Computed values

When Hf₂KCl₆ [P3̄1m] is calculated with DFT-LDA, the calculated band gap is 0.00 eV.
We ran HSE06+D3(BJ) on AsP₃ [R3m] (-2.25% biaxial strain in the (0001) plane, other dimensions held) and found that its calculated band gap is 0.00 eV.